Crystal  Symmetry  System  Method  Specific surface energy [J/m²]
Sc-Ru compound Sc5Ru3  P63/mcm  (10-11) surface  r²SCAN  1.53